First-principles data

According to GW (G₀W₀@r2SCAN), ordered Sc0.25Al0.75N [#8] has a calculated energy gap of 5.4 eV.

According to r2SCAN meta-GGA, TiHf7Th14O44 [#1] has a calculated energy gap of 3.9 eV.

According to r2SCAN+U+rVV10, VSn2O5 [#14] has a calculated energy gap of 0.3 eV.

According to r2SCAN+rVV10, PNTe [#64] has a calculated energy gap of 0.0 eV.

At the r2SCAN meta-GGA level, GaRuNbO6 [P312] shows a calculated energy gap of 0.3 eV.

According to r2SCAN+rVV10, MoGe [#63] (treated as non-magnetic) has a calculated energy gap of 0.0 eV.

At the HSE06 hybrid DFT level, SF2 [#136] shows a calculated energy gap of 2.5 eV.

According to r2SCAN meta-GGA, Ba6Si [#11] has a calculated energy gap of 0.0 eV.

According to r2SCAN+rVV10, Y2Sr3Sb4 [#1] has a calculated energy gap of 0.6 eV.

At the r2SCAN+U level, willemite (Zn2SiO4) (treated as non-magnetic) shows a calculated energy gap of 3.5 eV. When Zn2SiO4 (willemite, R-3) is measured, the band gap is 5.4 eV.

According to HSE06 hybrid DFT, Re3Se4F [#12] has a calculated energy gap of 2.1 eV.

According to r2SCAN+rVV10, Fe10ZnNa9Se12S8 [#82] has a calculated energy gap of 0.2 eV.